Computed values

Calculations on the second intermediate in the aqueous cleavage of the Si-O bond of Si(OH)3-OSiH3 (a cluster model of SiO2) by water (4 further explicit waters, in pure water, associative path; at this point: adduct) with ωB97M-V/SMD//B3LYP-D4 yield a Si-O Wiberg bond order (bond to the leaving group) of 0.32, an IAO charge on the central Si atom of 1.88 e and an IAO charge on the leaving O of -0.85 e. Calculations on the third transition state in the aqueous cleavage of the Si-O bond of SiF3-OSiH3 (a cluster model of SiO2) by F⁻ (3 further explicit waters, etchant at 1 mol/L, associative path; at this point: 3 H transfers) with ωB97M-V/SMD//B3LYP-D4 yield a Si-O Wiberg bond order (bond to the leaving group) of 0.48, an IAO charge on the central Si atom of 1.96 e and an IAO charge on the leaving O of -0.99 e. Calculations on the fourth transition state in the aqueous cleavage of the Si-O bond of SiF3-OSi(OH)F2 (a cluster model of SiO2) by OH⁻ (3 further explicit waters, etchant at 1 mol/L, associative path; at this point: Si-O breaks and 3 H transfers) with ωB97M-V/SMD//B3LYP-D4 yield a Si-O Wiberg bond order (bond to the leaving group) of 0.34, an IAO charge on the central Si atom of 1.94 e and an IAO charge on the leaving O of -0.93 e. Calculations on the first-formed intermediate in the aqueous reaction of NH$_{2}$O⁻ with the SiO$_{2}$ model cluster Si(OSiH$_{3}$)F$_{2}$-OSiH$_{3}$ that breaks the silicon–oxygen bond (3 further explicit waters, etchant at 1 mol/L, associative path; at this point: adduct) with ωB97M-V/SMD//B3LYP-D4 yield a Si-O Wiberg bond order (bond to the leaving group) of 0.65, an IAO charge on the central Si atom of 1.93 e and an IAO charge on the leaving O of -1.01 e. Calculations on the fifth transition state in the aqueous cleavage of the Si-O bond of Si(NH2)3-OSiH3 (a cluster model of silicon oxynitride) by acid hydrolysis with H3O⁺ (3 further explicit waters, etchant at 1 mol/L, associative path; at this point: Si-O breaks) with ωB97M-V/SMD//B3LYP-D4 yield a Si-O Wiberg bond order (bond to the leaving group) of 0.12, an IAO charge on the central Si atom of 1.79 e and an IAO charge on the leaving O of -0.90 e. With ωB97M-V/SMD//B3LYP-D4, we obtain for the second transition state in the aqueous cleavage of the Si-O bond of SiH3-OSiH3 (a cluster model of hydrogen silsesquioxane) by HF2⁻ (3 further explicit waters, etchant at 1 mol/L, associative path; at this point: Si-O breaks and 2 H transfers) a Si-O Wiberg bond order (bond to the leaving group) of 0.30, an IAO charge on the central Si atom of 1.05 e and an IAO charge on the leaving O of -0.93 e. Calculations on the third transition state in the aqueous cleavage of the Si-O bond of Si-OH at a corner of the cage Si4O6, whose other corners bear H (a cluster model of SiO2) by H3PO4 (3 further explicit waters, etchant at 1 mol/L, associative path; at this point: Si-O breaks) with ωB97M-V/SMD//B3LYP-D4 yield a Si-O Wiberg bond order (bond to the leaving group) of 0.17, an IAO charge on the central Si atom of 1.90 e and an IAO charge on the leaving O of -0.75 e. With ωB97M-V/SMD//B3LYP-D4, we obtain for the first transition state in the aqueous cleavage of the Si-O bond of Si(OSiH3)(OH)2-OSiH3 (a cluster model of SiO2) by water (helped by HF) (3 further explicit waters, etchant at 1 mol/L, associative path; at this point: Si-O forms) a Si-O Wiberg bond order (bond to the leaving group) of 0.70, an IAO charge on the central Si atom of 1.90 e, an IAO charge on the leaving O of -1.02 e and a Wiberg index of the developing Si···O bond of 0.21. With ωB97M-V/SMD//B3LYP-D4, we obtain for the first transition state in the aqueous cleavage of the Si-O bond of SiF3-OAs(OH)2 (a cluster model of arsenic-doped oxide) by acid hydrolysis with H3O⁺ (3 further explicit waters, etchant at 1 mol/L, associative path; at this point: Si-O forms) a Si-O Wiberg bond order (bond to the leaving group) of 0.78, an IAO charge on the central Si atom of 2.06 e, an IAO charge on the leaving O of -0.96 e and a Wiberg index of the developing Si···O bond of 0.22. Calculations on the intermediate in the aqueous cleavage of the Si-O bond of Si(OH)2F-OSi(OH)3 (a cluster model of SiO2) by water (helped by ethylenediamine) (3 further explicit waters, etchant at 1 mol/L, associative path; at this point: adduct) with ωB97M-V/SMD//B3LYP-D4 yield a Si-O Wiberg bond order (bond to the leaving group) of 0.55, an IAO charge on the central Si atom of 1.90 e and an IAO charge on the leaving O of -1.04 e. Calculations on the first transition state in the aqueous cleavage of the Si-O bond of Si(OSiH3)2(CH3)-OSiH3 (a cluster model of a low-k organosilicate) by water (3 further explicit waters, in pure water, associative path; at this point: Si-O forms and 2 H transfers) with ωB97M-V/SMD//B3LYP-D4 yield a Si-O Wiberg bond order (bond to the leaving group) of 0.66, an IAO charge on the central Si atom of 1.76 e, an IAO charge on the leaving O of -1.01 e and a Wiberg index of the developing Si···O bond of 0.47. Calculations on the first intermediate in the aqueous cleavage of the Si-O bond of SiF3-OSiH3 (a cluster model of SiO2) by water (3 further explicit waters, in pure water, associative path; at this point: adduct) with ωB97M-V/SMD//B3LYP-D4 yield a Si-O Wiberg bond order (bond to the leaving group) of 0.70, an IAO charge on the central Si atom of 2.03 e and an IAO charge on the leaving O of -1.03 e. Calculations on the transition state in the aqueous cleavage of the Si-O bond of Si(CH3)3-OCH2CH3 by water (3 further explicit waters, in pure water, direct path with no adduct; at this point: Si-O forms, Si-O breaks and 4 H transfers) with ωB97M-V/SMD//B3LYP-D4 yield a Si-O Wiberg bond order (bond to the leaving group) of 0.31, an IAO charge on the central Si atom of 1.49 e, an IAO charge on the leaving O of -0.57 e and a Wiberg index of the developing Si···O bond of 0.37.